Calculated properties

crystal  system  method  remark  Bader effective charge of oxygen in the ground state [e]  atoms-in-molecules (AIM) charge on O with the core vacancy present and its charge counted [e]  increase in the adsorbate's Bader electron population with the core hole (an overestimate of the charge transfer)
bare Rh(111) slab  O atom (in CHO2; bonded to C, and to Rh of the surface) of reacted HCOOH (split into CHO2 (on Rh) and H (on Rh)), surface coverage 1.01 nm⁻²  r²SCAN on r²SCAN+rVV10 geometries  other products may be lower  -1.11  -0.73  0.71